tetragonal AgCuZnSiTe4 (I-4) by derived from AMSET without the carriers' screening of phonons (r²SCAN's bands fitted to HSE06's, with spin-orbit coupling), and from the phonons' Boltzmann equation (r²SCAN+rVV10) => maximum p-type thermoelectric figure of merit at 600 K (κL scaled from 300 K) 0.6